HfNb₂Sn [P2₁/m], (010)-oriented surface, d_slab = 7.2 Å by PET-OMAD-S (machine-learned potential) (remark: doubtful) => surface formation energy 2.0 J/m^2
Zr₅P₂S₄ [R-3m], Se_P center, 1-in-6 replacement by r2SCAN+D3(BJ) => N(E) within ~0.4 eV of E_F 0.348 states/eV per atom
NbRuCoAg [Pmmm], Pt_Ru center, dopant: Pt, 12.5% by PBEsol+DMFT => long-time d-shell moment in the paramagnet (maximum over sites) 0.523 μ_B, largest instantaneous d-electron local moment 1.732 μ_B
BaCuBSe₃ [C2/m], (001)-oriented surface, d_slab = 14.1 Å by SCAN+rVV10 => electron affinity 3.3 eV
SrAuP [Cmc2₁], (010)-oriented surface, d_slab = 11.5 Å by MS1 => ionization potential 3.9 eV
HfZrPtTe₆ [P3m1] by HSE06+D3(BJ) => N(E) within ~0.4 eV of E_F 0.173 states/eV per atom
HgZn₅S₃Te₃ [P3m1], Teᵢ× center, simulation box of 36 atoms by r²SCAN => largest atomic shift in the host crystal 1.544 angstrom
Y3Au4Si4 [Immm] by r2SCAN+SOC => E_f -0.8 eV atom⁻¹
BaBi₂O₆ [P-31m] by DD-r2SCANH => calculated maximum gap around the Fermi energy 3.784 eV, calculated E_gap (HOMO-LUMO) 3.784 eV [experiment: band gap = 1.93 eV (PbSb2O6 type)]
Rb2RhCo2S4 [Fmmm] by HSE06 => largest single-site spin moment (m_max) 1.210 μ_B
ZrTiGe₂O₈ [Cm], Hᵢ× center, 36-atom cell, chemical potentials of the pure elements by MS1 (remark: doubtful: it includes the strain energy of another functional's geometry) => defect formation energy 0.8 eV
Sc₄TiAs₅ [I4/m], Vac_As× center (next to 5 Sc and 1 Ti), 40-atom cell, chemical potentials of the pure elements by N12 (remark: doubtful: it includes the strain energy of another functional's geometry) => defect formation energy 2.9 eV
L10 NiFe [P4/mmm], Nb_Fe center, 1-in-16 replacement by GGA-PBEsol => N(E) within ~0.4 eV of E_F 0.806 states/eV per atom, degree of spin polarisation around E_F -26.00 %, net spin magnetic moment per cell 45.77 μ_B, largest single-site spin moment (m_max) 2.612 μ_B
GaO [Immm], (010) surface, 6.0 Å film by SevenNet-l3i5 (machine-learned potential) => surface formation energy 0.3 J/m^2
In₂AlP₂As [Cm] by r²SCAN => calculated maximum gap around the Fermi energy 1.387 eV, calculated E_gap (HOMO-LUMO) 1.387 eV
double perovskite strontium aluminum niobate, Ta_Sr center, 1-in-8 replacement by PBE0 (remark: doubtful) => calculated maximum gap around the Fermi energy 2.521 eV
Pd₄Si [Fdd2], Sn_Si center, 1-in-6 replacement by TM => N(E) within ~0.4 eV of E_F 0.490 states/eV per atom
YLuNb₂O₈ [P2], Vac_O× center (site 4 of 4), simulation box of 24 atoms by HSE06 => calculated maximum gap around the Fermi energy 3.197 eV, calculated E_gap (HOMO-LUMO) 1.646 eV
molybdenum diarsenide (MoAs₂) [Cmc2₁], Vac_As× center (5-fold site), 36-atom cell, As-rich growth conditions by LDA (remark: doubtful: it includes the strain energy of another functional's geometry) => defect formation energy 3.3 eV
W₂Ru₂CoPdSi₆ [Fmm2] by PBEsol+DMFT => long-time d-shell moment in the paramagnet (maximum over sites) 0.056 μ_B, largest instantaneous d-electron local moment 1.435 μ_B, quasiparticle mass renormalisation 1.043
Ti2Si [P31m], neutral H interstitial, 27-atom cell by AM05 => N(E) within ~0.4 eV of E_F 0.657 states/eV per atom
GdCu₂In, thin (110)-oriented layer, film thickness ~9 Å by HSE06 => magnetic moment 1.9 μB/atom
In₂PAs [Pca2₁] by PET-OMat-S (machine-learned potential) => volume 25 Å^3/atom
Fe₃GaAl [R-3m], (10-11)-oriented surface, d_slab = 12.5 Å by GGA-PBEsol => magnetic moment 1.1 μB/atom